Relaxed structures from a DFT study of these cases:
- C on O's site with added F near the interface of amorphous SiO2 on amorphous InGaZnO4 (model 2)
- C on O's site near the interface of amorphous SiO2 on amorphous InGaZnO4 (model 2)

They can include metastable forms and reference structures, such as a clean host or a free molecule. Learned potentials proposed many of the starting structures, and made any amorphous part.

A periodic cell (CFGa20In20O149Si35Zn20, charge +4, net moment 1 μB), relaxed in r2SCAN:
246
Lattice="11 0 0 0 11 0 0 0 26.7144" pbc="T T T"
O 1.276 6.988 0.029
In 8.312 5.878 0.106
Zn 8.915 1.17 0.181
O 6.927 1.501 0.226
Zn 10.625 3.457 0.541
O 7.157 4.029 0.609
O 6.54 6.985 0.648
O 6.666 9.54 0.84
O 9.658 10.554 0.937
Zn 5.762 0.219 0.959
Ga 2.441 10.579 1.033
Zn 2.791 7.764 1.062
O 9.713 7.755 1.131
Zn 10.997 6.318 1.599
Zn 2.31 2.598 1.679
O 3.775 6.345 1.747
O 4.102 0.047 1.799
O 9.492 2.424 1.821
O 1.451 9.122 1.753
O 0.915 4.176 1.926
O 1.489 0.89 2.072
O 9.085 5.387 2.09
In 8.425 9.208 2.085
Zn 10.426 0.698 2.419
In 5.612 6.695 2.529
In 7.828 3.488 2.608
O 3.401 3.385 2.991
In 2.68 5.312 3.226
O 1.029 6.723 3.247
O 6.489 2.052 3.344
O 7.376 7.745 3.292
Ga 4.391 10.291 3.488
O 8.848 10.746 3.485
O 6.696 5.162 3.599
Ga 8.419 6.156 3.646
Ga 1.489 8.52 3.583
In 10.962 3.5 3.653
O 3.388 8.757 3.752
O 6.189 10.231 3.788
Zn 4.691 2.417 4.023
Zn 1.76 0.671 4.084
Ga 7.314 0.66 4.239
O 0.093 1.572 4.273
O 9.121 4.005 4.377
O 4.308 6.275 4.442
O 3.638 0.666 4.491
O 0.735 9.912 4.578
Zn 6.74 8.736 5.037
O 1.482 4.513 5.079
O 9.298 6.756 5.15
Zn 9.991 0.083 5.164
Ga 5.673 5.222 5.301
Ga 3.628 7.744 5.512
O 8.454 1.264 5.593
O 1.693 7.758 5.615
O 4.539 3.678 5.662
In 0.247 6.186 5.856
O 6.562 6.872 5.961
O 4.877 9.077 6.048
Ga 2.722 3.613 6.224
O 8.052 9.604 6.222
O 5.9 1.069 6.312
In 8.991 3.12 6.365
O 7.051 4.399 6.404
In 4.082 0.133 6.542
Ga 0.94 9.373 6.459
Ga 8.138 6.005 6.577
O 2.498 1.804 6.734
O 10.919 10.89 6.937
Zn 5.971 2.853 7.127
O 9.667 5.063 7.083
O 3.942 6.747 7.134
Zn 7.532 0.324 7.184
O 2.489 9.91 7.323
O 10.858 2.801 7.399
Zn 5.618 7.745 7.463
O 10.629 8.255 7.497
Ga 0.854 1.299 7.635
Ga 8.824 8.77 7.615
O 1.1 6.016 7.883
O 7.792 2.185 8.039
O 2.824 4.154 8.001
O 8.097 7.095 8.189
Zn 0.065 4.39 8.396
Ga 2.949 5.982 8.438
Zn 3.27 2.416 8.748
O 4.302 0.444 8.757
Ga 0.333 7.324 9.009
O 8.052 9.823 8.954
O 5.274 3.057 9.076
In 3.483 9.454 9.077
O 5.302 8.481 9.174
O 9.845 0.981 9.399
O 1.61 1.467 9.365
O 2.16 7.674 9.566
Ga 8.031 2.872 9.668
O 7.452 4.649 9.705
Ga 8.57 6.117 9.69
O 10.364 5.704 9.863
O 4.176 5.785 9.959
Ga 5.573 4.573 10.068
Zn 9.584 10.166 10.105
In 5.397 1.246 10.312
C 10.071 1.644 10.444
O 10.662 8.559 10.386
O 9.801 2.932 10.475
In 6.805 8.867 10.514
Ga 2.227 0.96 11.002
O 2.791 10.198 10.991
O 7.229 2.044 11.181
O 3.708 2.205 11.204
F 1.391 3.953 11.217
O 8.098 7.095 11.197
In 1.509 8.595 11.417
O 10.421 1.001 11.488
O 5.734 10.53 11.5
Zn 10.758 4.873 11.717
Ga 4.099 6.49 11.68
O 8.441 9.753 11.765
O 5.771 4.835 11.942
O 5.516 7.755 12.086
Ga 2.752 3.257 12.445
In 9.663 8.139 12.435
O 0.108 6.591 12.527
O 1.69 1.711 12.616
O 2.977 7.715 12.597
In 7.383 0.27 12.727
Zn 6.829 3.372 12.738
O 3.13 5.125 12.696
In 6.982 6.377 12.913
In 4.413 9.511 12.958
O 0.431 9.302 13.119
In 10.847 1.721 13.421
O 10.396 3.721 13.586
Zn 1.595 6.526 13.631
O 8.012 4.663 13.715
O 6.268 1.885 13.764
O 2.784 10.379 13.864
O 9.13 0.594 13.994
O 8.405 7.491 14.045
O 5.92 10.459 14.254
O 3.018 3.192 14.416
Si 1.372 9.863 14.351
In 3.955 5.11 14.602
O 5.605 6.349 14.574
Si 9.245 4.179 14.69
O 0.385 0.06 14.989
Si 5.831 0.908 15.01
Si 9.76 10.867 15.329
O 2.42 6.325 15.37
O 1.505 8.729 15.51
O 9.29 9.361 15.476
O 4.378 1.248 15.63
O 8.66 2.946 15.56
Si 8.325 8.076 15.571
O 4.158 8.257 15.671
Si 3.484 2.55 15.845
O 9.954 5.162 15.781
Si 5.5 7.362 15.876
O 6.76 8.339 15.92
Si 2.652 7.776 16.137
O 6.882 1.097 16.218
O 4.456 3.88 16.291
O 9.415 0.698 16.634
Si 8.256 1.822 16.667
O 8.801 7.161 16.78
O 2.33 2.343 16.912
O 5.28 6.295 17.076
Si 9.627 5.858 17.243
Si 4.999 4.778 17.594
O 2.623 7.715 17.714
O 6.315 4.056 18.054
O 0.549 0.93 18.213
O 8.213 2.37 18.163
O 8.74 4.921 18.194
O 10.862 6.349 18.15
Si 1.821 1.931 18.411
O 3.801 4.768 18.633
Si 7.746 3.792 18.762
O 2.995 1.14 19.213
O 1.363 3.266 19.187
O 9.958 9.844 19.207
Si 2.738 7.999 19.316
Si 10.86 0.183 19.488
O 3.212 9.509 19.576
Si 0.025 6.661 19.765
O 1.305 7.627 19.936
O 3.812 7.007 19.982
Si 3.897 5.41 20.144
O 9.924 1.235 20.298
Si 2.721 10.899 20.254
O 7.589 3.779 20.351
O 9.803 7.512 20.406
O 1.125 10.802 20.441
O 0.2 5.226 20.513
Si 1.291 4.026 20.623
Si 9.374 9.07 20.558
O 5.353 5.097 20.68
O 7.775 9.103 20.877
O 2.713 4.727 20.979
Si 6.542 4.361 21.46
O 3.401 0.175 21.681
Si 9.396 0.67 21.733
O 7.776 0.588 21.791
O 1.015 2.905 21.753
O 9.914 10.082 21.762
O 5.63 9.94 22.117
Si 7.228 10.067 22.093
O 5.88 3.151 22.297
O 7.241 5.476 22.35
Si 4.421 10.721 22.846
O 10.003 1.612 22.89
Si 0.44 2.321 23.139
O 9.537 4.997 23.449
O 8.754 7.426 23.352
O 5.047 1.002 23.618
Si 8.197 5.916 23.561
O 7.8 9.783 23.592
Si 5.349 2.583 23.692
O 1.325 1.243 23.995
O 3.682 9.787 23.95
O 3.935 3.263 24.191
O 0.443 3.518 24.222
O 0.855 6.044 24.344
Si 8.787 8.722 24.317
Si 10.709 4.91 24.521
O 6.468 2.926 24.828
O 10.239 9.213 24.764
O 3.113 7.337 24.858
O 7.492 5.717 24.973
Si 3.889 8.736 25.154
O 5.48 8.463 25.308
Si 2.009 6.308 25.437
Si 1.097 1.276 25.604
Si 3.418 3.457 25.702
O 8.048 8.313 25.738
O 2.727 4.901 25.894
O 10.666 1.831 26.139
O 10.177 4.942 26.091
O 1.374 10.807 26.225
O 2.298 2.326 26.254
Si 6.317 2.964 26.438
Si 6.6 8.337 26.441
O 3.434 9.235 26.635
O 4.689 3.143 26.709
In 10.909 9.096 26.678

A periodic cell (CFGa20In20O149Si35Zn20, charge +4, net moment 1 μB), relaxed in r2SCAN:
246
Lattice="11 0 0 0 11 0 0 0 26.7144" pbc="T T T"
O 1.329 6.992 0.008
In 8.38 5.888 0.082
Zn 8.977 1.156 0.177
O 6.993 1.493 0.21
Zn 10.68 3.457 0.543
O 7.229 4.019 0.584
O 6.598 6.978 0.637
O 6.724 9.527 0.833
Zn 5.823 0.21 0.928
O 9.722 10.537 0.925
Ga 2.502 10.556 1.044
Zn 2.848 7.742 1.055
O 9.773 7.73 1.076
Zn 0.067 6.323 1.591
Zn 2.358 2.579 1.675
O 3.855 6.334 1.738
O 9.573 2.405 1.843
O 1.509 9.106 1.763
O 4.184 10.994 1.798
O 0.983 4.158 1.929
O 1.572 0.863 2.106
O 9.161 5.38 2.082
In 8.496 9.169 2.05
Zn 10.53 0.666 2.405
In 5.7 6.677 2.526
In 7.908 3.497 2.581
O 3.434 3.346 3.022
In 2.751 5.299 3.21
O 1.124 6.72 3.22
O 6.586 2.02 3.28
O 7.479 7.722 3.292
Ga 4.498 10.243 3.489
O 8.969 10.68 3.48
O 6.788 5.143 3.597
Ga 1.563 8.51 3.588
In 0.031 3.478 3.654
Ga 8.527 6.131 3.668
O 3.465 8.724 3.753
O 6.304 10.202 3.799
Zn 4.793 2.369 3.961
Ga 7.447 0.64 4.15
Zn 1.861 0.676 4.156
O 0.167 1.551 4.291
O 9.2 4.023 4.381
O 4.401 6.244 4.416
O 3.765 0.626 4.479
O 0.854 9.882 4.647
O 1.555 4.494 5.095
Zn 6.895 8.738 5.062
Zn 10.074 0.044 5.167
O 9.415 6.762 5.161
Ga 5.769 5.217 5.296
O 8.526 1.274 5.531
Ga 3.721 7.709 5.489
O 4.65 3.626 5.598
O 1.784 7.695 5.66
O 6.663 6.878 5.933
In 0.346 6.162 5.977
O 4.95 9.059 6.017
Ga 2.811 3.463 6.098
O 8.156 9.588 6.348
O 5.943 1.054 6.365
In 9.054 3.14 6.364
O 7.136 4.413 6.432
O 2.429 1.678 6.525
Ga 1.028 9.315 6.53
In 4.143 0.081 6.551
Ga 8.238 6.059 6.595
O 10.925 10.821 6.971
Zn 7.62 0.343 7.125
Zn 6.001 2.849 7.074
O 9.778 5.1 7.096
O 4.099 6.662 7.073
Zn 5.718 7.77 7.439
O 2.584 9.834 7.381
O 10.866 2.814 7.479
Ga 0.853 1.29 7.554
O 10.817 8.195 7.655
Ga 9.03 8.828 7.755
O 3.055 3.946 7.874
O 7.955 2.152 7.997
O 1.299 5.969 8.085
O 8.17 7.158 8.18
Ga 3.136 5.739 8.275
Zn 0.05 4.402 8.524
O 4.321 0.529 8.751
Zn 3.235 2.312 8.839
O 5.409 8.624 9.085
O 8.354 9.835 9.143
O 5.598 3.049 9.173
In 3.543 9.511 9.184
O 1.57 1.352 9.261
Ga 0.51 7.274 9.258
Ga 7.592 2.912 9.569
O 7.398 4.771 9.65
Ga 8.584 6.164 9.693
O 9.69 1.25 9.918
O 4.156 5.768 9.863
O 10.368 5.778 9.865
O 2.312 7.782 9.988
Ga 5.555 4.638 10.171
Zn 9.764 10.257 10.438
In 5.26 1.248 10.468
In 6.869 8.9 10.496
O 9.575 3.353 10.643
O 10.7 8.427 10.578
C 9.889 2.14 10.713
F 1.285 4.119 10.918
Ga 1.912 0.925 11
O 3.569 2.371 10.962
O 3.008 10.366 11.062
O 7.179 2.006 11.186
O 7.961 7.095 11.177
Ga 3.611 6.799 11.366
O 5.731 10.496 11.491
O 0.306 10.926 11.582
In 1.405 9.079 11.652
Zn 10.631 4.717 11.85
O 5.265 7.756 11.919
O 8.418 9.707 11.888
O 5.782 4.7 11.99
Ga 2.662 3.47 12.202
O 1.592 2.005 12.469
O 3.069 5.268 12.452
In 9.549 7.972 12.458
O 2.768 7.849 12.697
In 7.268 0.203 12.77
Zn 6.902 3.336 12.79
O 10.74 6.312 12.797
In 6.739 6.377 12.863
In 4.277 9.512 12.934
In 10.744 1.476 13.059
O 10.256 3.461 13.576
O 0.361 8.815 13.599
O 6.168 1.84 13.695
O 8.005 4.716 13.651
Zn 1.197 6.906 13.775
O 2.527 10.366 13.766
O 8.993 0.635 13.91
O 8.141 7.538 13.99
O 2.896 3.393 14.3
O 5.69 10.462 14.254
In 3.682 5.342 14.435
Si 9.172 4.098 14.643
O 5.43 6.447 14.562
Si 1.254 9.844 14.555
O 0.216 0.089 14.893
Si 5.653 0.943 14.97
Si 9.605 10.919 15.261
O 2.235 6.562 15.363
O 9.126 9.417 15.4
O 4.215 1.418 15.505
O 8.381 2.984 15.524
Si 8.218 8.093 15.52
Si 3.338 2.741 15.735
O 9.931 5.038 15.749
O 4.104 8.342 15.767
Si 5.423 7.408 15.911
O 1.556 9.062 15.935
O 6.695 8.363 15.99
O 6.705 1.073 16.186
O 4.261 4.079 16.213
Si 2.613 7.892 16.278
O 9.264 0.747 16.565
Si 8.07 1.836 16.623
O 8.851 7.153 16.628
O 2.233 2.431 16.845
O 5.276 6.348 17.113
Si 9.564 5.809 17.161
Si 4.879 4.84 17.557
O 2.676 7.583 17.82
O 6.144 4.01 18.008
O 8.068 2.368 18.127
O 8.562 4.949 18.074
O 10.775 6.27 18.127
O 0.488 0.948 18.161
Si 1.768 1.95 18.339
Si 7.603 3.809 18.683
O 3.729 4.868 18.653
O 2.947 1.134 19.128
O 1.323 3.258 19.17
O 9.935 9.847 19.175
Si 10.821 0.2 19.448
Si 2.686 7.978 19.398
O 3.147 9.505 19.581
Si 10.954 6.625 19.73
O 1.21 7.623 19.917
Si 3.846 5.422 20.193
O 3.723 7.026 20.167
Si 2.683 10.925 20.212
O 9.879 1.231 20.281
O 7.526 3.821 20.279
O 9.727 7.491 20.351
O 1.088 10.848 20.412
O 0.161 5.208 20.505
Si 9.343 9.06 20.513
Si 1.252 4.004 20.609
O 5.305 5.109 20.72
O 7.745 9.112 20.84
O 2.675 4.68 20.999
Si 6.529 4.375 21.438
O 3.383 0.195 21.64
Si 9.387 0.648 21.72
O 0.979 2.872 21.733
O 9.892 10.055 21.731
O 7.768 0.582 21.803
O 5.612 9.946 22.086
Si 7.212 10.059 22.07
O 5.908 3.146 22.282
O 7.27 5.463 22.333
Si 4.403 10.73 22.807
O 10.017 1.556 22.896
Si 0.446 2.284 23.129
O 8.798 7.409 23.334
O 9.574 4.982 23.439
Si 8.231 5.901 23.54
O 5.034 1.004 23.59
O 7.783 9.744 23.566
Si 5.376 2.576 23.672
O 3.693 9.784 23.928
O 1.354 1.224 23.992
O 3.977 3.275 24.191
O 0.462 3.485 24.212
O 0.904 6.014 24.332
Si 8.807 8.715 24.283
Si 10.749 4.888 24.505
O 10.252 9.234 24.732
O 6.504 2.897 24.808
O 3.159 7.323 24.835
O 7.534 5.706 24.959
Si 3.92 8.733 25.13
O 5.512 8.469 25.302
Si 2.058 6.295 25.419
Si 1.147 1.27 25.602
Si 3.472 3.455 25.704
O 8.085 8.301 25.715
O 2.773 4.895 25.905
O 10.228 4.928 26.081
O 10.723 1.825 26.154
O 1.422 10.805 26.239
O 2.354 2.316 26.254
Si 6.376 2.956 26.418
Si 6.641 8.329 26.424
In 10.966 9.089 26.63
O 3.46 9.219 26.616
O 4.748 3.139 26.707

A periodic cell (CFGa20In20O149Si35Zn20, charge +5), relaxed in r2SCAN:
246
Lattice="11 0 0 0 11 0 0 0 26.7144" pbc="T T T"
O 1.312 6.991 0.041
Zn 8.941 1.149 0.118
In 8.351 5.929 0.075
O 6.979 1.522 0.187
Zn 10.645 3.477 0.495
O 7.177 4.056 0.543
O 6.562 7.01 0.662
O 6.707 9.559 0.845
Zn 5.802 0.247 0.926
O 9.689 10.555 0.912
Ga 2.486 10.591 1.034
O 9.769 7.748 1.122
Zn 2.828 7.774 1.055
Zn 0.047 6.318 1.609
Zn 2.32 2.639 1.655
O 4.152 0.065 1.789
O 9.545 2.467 1.835
O 3.808 6.4 1.841
O 1.487 9.133 1.752
O 0.909 4.27 1.911
O 1.53 0.914 2.065
O 9.074 5.404 2.094
In 8.48 9.189 2.062
Zn 10.499 0.705 2.349
In 7.8 3.513 2.501
In 5.664 6.766 2.539
O 3.406 3.402 2.98
O 6.526 2.031 3.239
In 2.691 5.33 3.252
O 1.014 6.77 3.344
O 7.448 7.747 3.34
Ga 4.44 10.31 3.479
O 8.922 10.73 3.463
In 10.85 3.544 3.557
O 6.657 5.193 3.603
Ga 1.531 8.591 3.579
Ga 8.434 6.106 3.696
O 3.437 8.78 3.747
O 6.244 10.223 3.779
Zn 4.74 2.401 3.969
Ga 7.384 0.653 4.109
Zn 1.811 0.776 4.094
O 0.128 1.666 4.232
O 8.995 4.026 4.325
O 3.689 0.675 4.474
O 0.769 9.994 4.544
O 4.23 6.306 4.627
O 1.462 4.521 5.022
Zn 10.079 0.21 5.103
Zn 6.799 8.761 5.059
O 9.346 6.683 5.225
Ga 5.678 5.249 5.286
O 4.593 3.683 5.527
O 8.435 1.213 5.551
O 1.723 7.903 5.631
Ga 3.656 7.871 5.554
In 0.37 6.26 5.716
O 6.602 6.874 5.99
O 4.924 9.19 6.036
Ga 2.801 3.672 6.076
O 5.879 1.282 6.238
In 8.625 3.105 6.258
Ga 0.91 9.45 6.448
O 6.952 4.436 6.507
O 7.895 9.583 6.463
In 4.158 0.221 6.553
O 2.494 1.912 6.554
Ga 8.2 5.988 6.654
O 10.961 0.041 6.846
O 9.613 4.746 7.059
Zn 7.361 0.338 7.16
Zn 5.766 2.929 7.245
O 3.774 7.35 7.42
O 2.378 10.206 7.414
Zn 5.765 7.81 7.468
O 10.669 8.416 7.591
Ga 1.308 0.986 7.653
O 3.171 4.457 7.702
O 1.043 6.093 7.754
Ga 8.864 8.854 7.805
O 7.764 2.093 8.076
O 8.248 7.054 8.215
O 10.997 2.584 8.276
Zn 0.023 4.553 8.401
Ga 2.888 6.132 8.489
O 4.815 0.02 8.606
In 3.647 9.213 8.909
Zn 3.042 3.115 9.037
Ga 0.322 7.381 9.059
O 5.093 3.023 9.241
O 8.258 9.823 9.228
O 2.149 1.466 9.252
C 10.381 2.037 9.281
O 5.5 8.266 9.263
O 10.409 0.802 9.405
O 2.126 7.644 9.616
Ga 7.898 2.749 9.745
O 7.419 4.571 9.67
O 10.366 5.802 9.826
Ga 8.548 6.038 9.752
F 1.747 4.546 9.924
O 4.211 5.788 9.974
O 9.757 2.83 10.123
Ga 5.589 4.574 10.165
In 5.18 1.085 10.317
O 10.704 8.551 10.526
Zn 9.714 10.318 10.479
In 6.902 8.836 10.607
O 3.026 10.145 10.773
Ga 2.124 0.806 10.949
O 7.083 1.935 11.188
O 8.04 6.998 11.232
Zn 0.358 4.761 11.455
In 1.528 8.914 11.47
O 5.735 10.438 11.548
O 3.58 1.874 11.572
O 0.576 0.17 11.736
Ga 4.034 6.521 11.67
O 1.095 2.993 11.932
O 8.488 9.666 11.939
O 5.811 4.71 11.996
O 5.496 7.67 12.178
In 9.678 7.884 12.407
Ga 2.804 3.24 12.531
O 0.006 6.25 12.541
O 2.912 7.732 12.539
O 3.159 5.074 12.627
In 7.288 0.192 12.783
Zn 6.846 3.271 12.847
In 10.87 1.666 13.026
In 6.949 6.257 13.002
In 4.401 9.428 12.979
O 0.504 8.764 13.439
O 8.127 4.563 13.597
O 2.637 10.355 13.625
Zn 1.334 6.835 13.692
O 9.069 0.705 13.778
O 6.19 1.794 13.815
O 10.386 3.28 14.097
O 8.411 7.407 14.052
O 5.8 10.386 14.313
O 2.884 3.13 14.416
Si 1.338 9.835 14.401
In 3.693 5.18 14.635
O 5.502 6.219 14.612
O 0.293 0.06 14.762
Si 9.16 4.026 14.794
Si 5.744 0.839 15.075
Si 9.669 10.994 15.136
O 9.095 9.517 15.313
O 2.26 6.517 15.35
Si 8.348 8.105 15.532
O 4.289 1.242 15.657
O 8.159 3.076 15.657
O 4.195 8.205 15.717
O 9.803 5.104 15.839
O 1.674 9.053 15.777
Si 3.379 2.536 15.866
Si 5.504 7.252 15.906
O 6.775 8.204 15.91
Si 2.671 7.872 16.23
O 6.796 0.95 16.294
O 4.274 3.922 16.279
O 9.398 0.874 16.429
Si 8.114 1.828 16.678
O 9.012 7.326 16.748
O 2.23 2.313 16.927
O 5.312 6.222 17.136
Si 9.512 5.868 17.254
Si 4.905 4.725 17.619
O 2.671 7.634 17.784
O 6.126 3.845 18.087
O 8.415 5.046 18.106
O 0.451 0.908 18.241
O 8.188 2.363 18.187
O 10.743 6.185 18.243
Si 1.723 1.909 18.429
Si 7.622 3.782 18.725
O 3.708 4.809 18.657
O 2.907 1.118 19.221
O 1.291 3.252 19.208
O 9.885 9.819 19.25
Si 2.678 7.971 19.383
Si 10.789 0.157 19.525
O 3.145 9.488 19.613
Si 10.951 6.606 19.816
O 1.208 7.615 19.913
O 3.711 6.993 20.123
Si 3.844 5.394 20.188
O 7.559 3.804 20.324
Si 2.652 10.884 20.271
O 9.867 1.208 20.352
O 9.736 7.474 20.455
O 1.058 10.777 20.473
O 0.187 5.209 20.617
Si 9.316 9.035 20.598
Si 1.26 3.99 20.655
O 5.327 5.111 20.666
O 7.718 9.08 20.92
O 2.701 4.643 21.024
Si 6.521 4.373 21.436
O 3.346 0.172 21.693
Si 9.353 0.638 21.784
O 0.976 2.849 21.764
O 9.856 10.044 21.812
O 7.733 0.572 21.852
O 5.582 9.93 22.142
Si 7.18 10.05 22.128
O 5.853 3.152 22.259
O 7.228 5.467 22.351
Si 4.376 10.729 22.847
O 9.978 1.566 22.95
Si 0.413 2.29 23.154
O 9.546 5.007 23.44
O 8.761 7.425 23.354
Si 8.195 5.914 23.546
O 5.007 1.013 23.613
O 7.747 9.759 23.635
Si 5.334 2.588 23.653
O 1.332 1.232 24.005
O 3.656 9.801 23.976
O 3.935 3.287 24.179
O 0.429 3.502 24.23
O 0.889 6.033 24.348
Si 8.786 8.721 24.312
Si 10.723 4.914 24.501
O 6.474 2.925 24.776
O 10.235 9.232 24.756
O 3.147 7.333 24.882
O 7.497 5.719 24.966
Si 3.908 8.745 25.157
O 5.503 8.487 25.311
Si 2.038 6.301 25.442
Si 1.124 1.272 25.608
Si 3.441 3.46 25.694
O 8.08 8.29 25.756
O 2.755 4.902 25.927
O 10.194 4.966 26.078
O 10.694 1.823 26.159
O 1.403 10.805 26.235
O 2.316 2.333 26.259
Si 6.344 2.974 26.379
Si 6.622 8.357 26.441
In 10.95 9.094 26.648
O 4.72 3.131 26.688
O 3.47 9.24 26.65

A periodic cell (CFGa20In20O149Si35Zn20, charge +3), relaxed in r2SCAN:
246
Lattice="11 0 0 0 11 0 0 0 26.7144" pbc="T T T"
In 10.897 9.162 0.004
In 8.281 5.841 0.057
O 1.274 6.986 0.052
Zn 8.938 1.224 0.205
O 6.945 1.496 0.225
Zn 10.661 3.501 0.556
O 7.175 4.016 0.589
O 6.534 6.965 0.645
O 6.703 9.536 0.834
Zn 5.801 0.213 0.98
O 9.659 10.62 0.978
Zn 2.782 7.785 1.083
Ga 2.454 10.604 1.067
O 9.749 7.859 1.214
Zn 10.987 6.394 1.631
Zn 2.332 2.615 1.712
O 3.786 6.369 1.748
O 4.13 0.058 1.792
O 9.523 2.465 1.825
O 1.468 9.149 1.784
O 0.952 4.2 1.935
O 9.102 5.433 2.04
O 1.516 0.916 2.11
In 8.429 9.275 2.147
Zn 10.44 0.739 2.47
In 5.62 6.726 2.542
In 7.855 3.508 2.607
O 3.437 3.417 3.003
In 2.701 5.343 3.233
O 6.519 2.075 3.315
O 1.047 6.761 3.272
O 7.383 7.766 3.292
Ga 4.437 10.298 3.48
O 6.726 5.182 3.571
Ga 8.45 6.185 3.621
Ga 1.518 8.566 3.622
O 8.861 10.781 3.556
In 10.991 3.555 3.666
O 3.431 8.768 3.733
O 6.245 10.248 3.734
Zn 4.733 2.435 4.017
Zn 1.806 0.753 4.168
Ga 7.274 0.722 4.338
O 0.117 1.629 4.285
O 9.138 4.061 4.35
O 4.348 6.295 4.442
O 3.7 0.678 4.462
O 0.784 9.972 4.624
Zn 6.793 8.783 5.038
O 1.515 4.554 5.071
O 9.346 6.825 5.101
Zn 10.047 0.127 5.191
Ga 5.732 5.242 5.284
Ga 3.688 7.789 5.502
O 8.534 1.311 5.603
O 1.752 7.815 5.607
O 4.588 3.71 5.657
In 0.297 6.259 5.836
O 6.618 6.89 5.919
O 4.945 9.115 6.016
O 5.98 1.125 6.083
Ga 2.768 3.622 6.197
In 9.009 3.16 6.376
O 7.112 4.431 6.383
O 8.006 9.628 6.354
In 4.144 0.198 6.526
O 2.437 1.819 6.508
Ga 8.206 6.064 6.548
Ga 1 9.426 6.513
O 9.744 5.094 6.978
O 10.96 10.944 6.988
Zn 5.979 2.877 7.096
O 3.997 6.833 7.13
Zn 7.542 0.37 7.178
O 2.571 9.959 7.325
Zn 5.734 7.764 7.431
O 10.707 8.3 7.51
Ga 0.946 1.373 7.597
O 10.778 2.783 7.591
Ga 8.93 8.847 7.705
O 2.818 4.245 7.934
O 1.129 6.075 7.857
O 7.758 2.167 8.004
O 8.171 7.136 8.158
Zn 0.058 4.465 8.393
Ga 2.959 6.088 8.404
O 4.756 0.167 8.577
O 5.236 3.075 8.991
In 3.653 9.384 9.015
Ga 0.357 7.321 9.059
O 8.336 9.881 9.105
Zn 3.15 2.882 9.174
O 5.449 8.335 9.194
O 1.81 1.468 9.251
O 7.431 4.639 9.522
O 2.209 7.761 9.531
Ga 7.99 2.809 9.661
Ga 8.569 6.089 9.658
O 10.365 5.741 9.777
O 4.147 5.742 9.911
Ga 5.604 4.575 10.023
O 9.473 1.348 10.133
In 5.29 1.219 10.239
Zn 9.792 10.311 10.364
O 10.653 8.392 10.464
In 6.939 8.884 10.482
O 9.537 3.365 10.835
O 3.115 10.257 10.919
Ga 2.014 0.828 10.962
C 9.916 2.129 11.017
O 7.058 2.066 11.131
O 3.691 2.345 11.056
F 1.359 3.989 11.145
O 8.021 7.044 11.153
In 1.477 8.943 11.382
O 5.798 10.508 11.413
O 0.437 10.817 11.369
Ga 3.985 6.529 11.588
Zn 10.632 4.678 11.886
O 5.84 4.8 11.861
O 8.467 9.697 11.857
O 5.425 7.725 12.072
Ga 2.737 3.297 12.381
O 2.83 7.729 12.425
In 9.631 7.973 12.395
O 1.779 1.746 12.565
O 3.206 5.116 12.609
In 7.309 0.243 12.697
Zn 6.828 3.352 12.725
O 10.806 6.302 12.735
In 4.365 9.517 12.787
In 10.806 1.493 12.949
In 6.893 6.339 12.905
O 0.496 8.773 13.43
O 8.066 4.64 13.611
Zn 1.355 6.859 13.596
O 6.219 1.861 13.731
O 10.388 3.459 13.686
O 2.679 10.267 13.717
O 9.05 0.621 13.85
O 8.291 7.486 14.002
O 5.783 10.446 14.187
O 2.919 3.268 14.396
Si 1.345 9.788 14.422
In 3.733 5.224 14.588
O 5.508 6.322 14.588
Si 9.226 4.066 14.653
O 0.296 0.023 14.768
Si 5.747 0.889 14.963
Si 9.693 10.908 15.177
O 2.274 6.534 15.299
O 9.185 9.417 15.386
O 8.396 2.982 15.535
Si 8.299 8.081 15.516
O 4.309 1.309 15.571
Si 3.401 2.604 15.8
O 9.912 5.046 15.776
O 4.17 8.252 15.78
O 1.606 9.02 15.829
Si 5.491 7.323 15.904
O 6.751 8.297 15.947
O 6.814 0.99 16.178
Si 2.646 7.858 16.226
O 4.325 3.959 16.267
O 9.402 0.761 16.487
Si 8.162 1.794 16.599
O 8.901 7.183 16.684
O 2.285 2.328 16.899
O 5.343 6.263 17.123
Si 9.562 5.802 17.187
Si 4.937 4.763 17.588
O 2.647 7.567 17.781
O 8.159 2.322 18.115
O 6.172 3.904 18.06
O 8.547 4.939 18.094
O 0.496 0.901 18.209
O 10.774 6.223 18.172
Si 1.777 1.898 18.386
O 3.748 4.814 18.643
Si 7.653 3.741 18.694
O 2.947 1.095 19.192
O 1.332 3.228 19.184
O 9.917 9.809 19.221
Si 2.689 7.94 19.362
Si 10.819 0.152 19.486
O 3.152 9.463 19.576
Si 10.964 6.593 19.762
O 1.227 7.587 19.922
O 3.739 6.987 20.118
Si 3.865 5.385 20.174
Si 2.678 10.864 20.242
O 9.886 1.195 20.314
O 7.56 3.749 20.295
O 9.749 7.461 20.408
O 1.083 10.774 20.443
O 0.182 5.18 20.543
Si 1.272 3.974 20.624
Si 9.343 9.025 20.569
O 5.335 5.077 20.678
O 7.746 9.07 20.902
O 2.702 4.649 20.997
Si 6.55 4.349 21.423
O 3.372 0.136 21.667
O 0.996 2.841 21.743
O 7.765 0.553 21.834
Si 9.384 0.626 21.754
O 9.889 10.034 21.779
O 5.61 9.922 22.133
Si 7.209 10.033 22.121
O 5.902 3.156 22.298
O 7.285 5.472 22.281
Si 4.395 10.711 22.84
O 10.003 1.563 22.912
Si 0.436 2.288 23.144
O 9.559 4.983 23.421
O 8.79 7.408 23.354
Si 8.213 5.896 23.52
O 5.013 1.011 23.587
O 7.772 9.734 23.622
Si 5.349 2.583 23.681
O 1.331 1.23 24.014
O 3.674 9.787 23.966
O 3.947 3.28 24.194
O 0.455 3.511 24.2
Si 8.793 8.694 24.332
O 0.869 6.038 24.356
Si 10.721 4.902 24.505
O 6.471 2.892 24.822
O 10.225 9.225 24.795
O 7.478 5.676 24.913
O 3.118 7.34 24.884
Si 3.892 8.742 25.175
O 5.486 8.475 25.328
Si 2.01 6.311 25.461
Si 1.109 1.293 25.624
Si 3.432 3.464 25.708
O 8.062 8.234 25.745
O 2.735 4.904 25.908
O 10.685 1.869 26.148
O 10.163 4.937 26.063
O 2.317 2.332 26.259
O 1.372 10.828 26.261
Si 6.326 2.948 26.432
Si 6.614 8.324 26.453
O 3.43 9.248 26.648
O 4.704 3.147 26.709
